formula	symmetry	theory	result
CdMgEu	P-62m	r²SCAN	site moments (Eu) 6.99 μB; site moments (Mg) 0.03 μB
Ba8Ni2Ag	C2/m	r²SCAN	site moments (Ni) 0.04 μB
IrRhY4	C2/c	r²SCAN	site moments (Rh) -0.04 μB
OsYb2NaO6	Pmn2_1	r²SCAN	site moments (Yb) -0.80 μB; site moments (Os) 1.22 μB
PuNpK2Br8	P-1	r2SCAN+rVV10	site moments (Np) 3.74 μB; site moments (Pu) 4.79 μB
K2AgPbF8	P-1	r²SCAN	site moments (Ag) 0.53 μB
Ga2EuSi2O8	P-3	r²SCAN	site moments (Eu) 6.81 μB
MoURbO6	Imma	r2SCAN+U	site moments (U) 0.13 μB; site moments (Mo) 0.51 μB
Pu3MgK4O12	Im-3m	r²SCAN	site moments (Pu) 2.00 μB
CuPbF6	P-1	r²SCAN	site moments (Cu) 0.80 μB
InAg2Ba	R-3m	r²SCAN	site moments (In) 0.05 μB
InTiSn2Cl8	P-1	r2SCAN+U+rVV10	site moments (Ti) 0.83 μB
InPuSn2Br8	P2/m	r2SCAN+rVV10	site moments (Pu) 4.82 μB
Zn3Pd4Mn	Pmmm	r²SCAN	site moments (Mn) 4.16 μB
NpCrYO6	P-31c	r²SCAN	site moments (Cr) 2.31 μB; site moments (Np) 1.18 μB; site moments (O) -0.04 μB
PuLaBr5	P2_1/m	r2SCAN+rVV10	site moments (La) 0.12 μB; site moments (Pu) 5.27 μB